- Li2Na2STe (P4mm): PET-OMat-S (machine-learned potential) V/N 23.3 Å³ per atom
- cubic Mg₄Cu₃AgSb₄ (P4̄3m, no. 215): LDA heat of formation -0.30 eV atom⁻¹
- trigonal Sn₆STe₅ (P3̄m1, no. 164), -4.5% equibiaxial strain in (101̄0): PET-OMat-S (machine-learned potential) V/N 30.0 Å³ per atom
- Sc2SiGe (Amm2): MS2 (remark: doubtful: it includes the strain energy of another functional's geometry) heat of formation -0.83 eV atom⁻¹
- monoclinic SiSH₂ (Cm, no. 8): r2SCANh calculated band-gap energy 2.83 eV
- HfLiZn (P-6m2): r2SCAN density of states N(E) averaged over approximately EF ± 0.2 eV 0.552 states/eV per atom, mean Fermi velocity ⟨vF⟩ 3.884 10⁵ m/s, polarization-averaged intraband plasma energy 4.459 eV, basal-plane Drude plasma energy ħω_p 2.678 eV, bare c-axis plasma frequency ωp,c 6.731 eV, direction-averaged resistivity scaling figure of merit (ρ0λ) 12.48 10⁻¹⁶ Ω m²
- rhombohedral ordered Cd₀.₄Zn₀.₆Se₀.₄Te₀.₆ (R3m, no. 160): PET-MAD-S 1.6 (machine-learned potential) V/N 28.7 Å³ per atom
- cubic Ti₈CN (Fm3̄m, no. 225): HISS density of states N(E) averaged over approximately EF ± 0.4 eV 0.872 states/eV per atom, Voigt–Reuss–Hill shear modulus 74.30 GPa, E_VRH 195.9 GPa, highest Gamma-point phonon wavenumber of the calculated cell 616.6 cm^-1, energy relative to the composition-weighted average of Ti₄N and Ti₄C in their Pm3̄m forms -6.108 meV atom⁻¹, Poisson's ratio (Voigt–Reuss–Hill average) 0.318
- MgHfZnGa (Pmmm), +2.25% biaxial strain in the (010) plane: r2SCAN softest optical mode frequency at q = 0 (negative if unstable) 112.6 cm^-1
- tetragonal MgTiN₂ (I4₁/amd, no. 141): PBEsol V/N 9.6 Å³ per atom
- rhombohedral Bi₂S₂Se (R3̄m, no. 166), -0.8% [11̄00] uniaxial strain: rev-vdW-DF2 (remark: without LO-TO splitting) top zone-centre optical mode 249 cm^-1
- Li2CuAs (F-43m): r2SCAN mh* (harmonic average over directions) 0.181 mₑ
- rhombohedral Cd₂Zn₃Al (R3̄m, no. 166): HSE06 V/N 18.2 Å³ per atom
- delafossite CuAlO2 (R-3m), +1.6% uniaxial strain along [11-20], other dimensions held: rigid-ion Morse (force field) strain-induced change in total energy 2.166 meV atom⁻¹, σ (uniaxial, tension positive) 4.315 GPa
- Al5P4As (I-4), at 2 GPa: mBJ calculated band-gap energy 2.31 eV
- monoclinic Mg₂V₂O₇ (magnesium pyrovanadate) (C2/m, no. 12), -1% equibiaxial strain in (100): r2SCAN cell parameter a 6.451 Å, lattice constant b 8.524 Å, lattice constant c 4.891 Å, D_calc 3.318 g/cm3, average nearest-neighbour interatomic distance 1.769 Å, min. Mg–1NN distance 2.051 Å; vs measured: unstrained Mg2V2O7 (triclinic, P-1): density = 3.26 g/cm³ (calculated from X-ray cell)